DFT results

We ran r²SCAN on Y<sub>3</sub>Ir<sub>2</sub>Si<sub>4</sub> in C2/m, No. 12 and found that its colour parameter L* is 73, its CIE a* is 5, its b* (CIELAB color) is 8 and its chroma C* is 9.
We ran r²SCAN on CaRuIn<sub>5</sub> in P4/mmm, No. 123 and found that its colour parameter L* is 83, its CIE a* is -3, its b* (CIELAB color) is 0.00 and its chroma C* is 3.
When LiMg<sub>2</sub>Pt<sub>5</sub> in I4/mmm, No. 139 is calculated with r²SCAN, the colour parameter L* is 80, the CIE a* is -1, the b* (CIELAB color) is 0.00 and the chroma C* is 1.
We ran r²SCAN on Y<sub>2</sub>IrGa<sub>6</sub> in C2/m, No. 12 and found that its colour parameter L* is 78, its CIE a* is 0.00, its b* (CIELAB color) is 2 and its chroma C* is 2.